Calculated properties

single-layer In2S3 with an α-In2Se3-type structure, biaxial strain ε = +2%, uniform polarization switching, fixed cell by r²SCAN (remark: not checked against measurements) → switching barrier 74.84 meV per 5-atom cell